DFT results

Meep, on r2SCAN with the gap of HSE06 run on Ag4Cd4Ga3AlTe6Se6 (P1) finished: wire-grid transmittance at 248 nm = 41 %
GGA-PBEsol run on Na7Au9S8 (C2) finished: density = 6.78 g/cm³, energy above competing phases = 9 meV/atom
r2SCAN meta-GGA run on Cs2SnBr2F2 (Pnma) finished: formation energy = -2.19 eV/atom
Meep, on PBEsol run on Hf4Pd3Se (Im-3m), gap: HSE06, wavelength: 248, period: 100, width: 30, height: 150 finished: wire-grid extinction ratio at 248 nm = 33.2 dB, wire-grid transmittance at 248 nm = 47 %